Simulation summary

## monoclinic Al6As5P [Cm]
DFT (PBE) results
mean interatomic distance between aluminum and its 4 nearest neighbouring atoms: 2.464 Å

## monoclinic ordered Ga0.25Al0.75N [Pm]
DFT (PBE) results
mean interatomic distance between aluminum and its 4 nearest neighbouring atoms: 1.910 Å

## AlInB3N5 [Cm]
DFT (PBEsol) results
mean interatomic distance between aluminum and its 4 nearest neighbouring atoms: 1.874 Å
mean interatomic distance between indium and its 4 nearest neighbouring atoms: 2.075 Å

## monoclinic Ga3Al2BAsSb5 [Cm]
DFT-LDA results
mean interatomic distance between aluminum and its 4 nearest neighbouring atoms: 2.589 Å
mean interatomic distance between boron and its 4 nearest neighbouring atoms: 2.351 Å

## triclinic In3Al2GaP5As [P1]
DFT (PBE) results
mean interatomic distance between aluminum and its 4 nearest neighbouring atoms: 2.410 Å

## monoclinic ordered Al0.5Ga0.5P [Cm]
r2SCAN meta-GGA results
mean interatomic distance between aluminum and its 4 nearest neighbouring atoms: 2.429 Å

## monoclinic Al3P2As [Cm]
DFT (PBEsol) results
mean interatomic distance between aluminum and its 4 nearest neighbouring atoms: 2.401 Å

## In4Al3GaP4As4 [P1]
DFT (PBEsol) results
mean interatomic distance between aluminum and its 4 nearest neighbouring atoms: 2.431 Å

## triclinic aluminum indium gallium arsenide Al5In3Ga4As12 [P1]
DFT (PBE) results
mean interatomic distance between aluminum and its 4 nearest neighbouring atoms: 2.488 Å

## monoclinic In2AlP2As [Cm]
DFT (PBE) results
mean interatomic distance between aluminum and its 4 nearest neighbouring atoms: 2.454 Å

## orthorhombic Al3InP2As2 [Fmm2]
DFT (PBEsol) results
mean interatomic distance between aluminum and its 4 nearest neighbouring atoms: 2.418 Å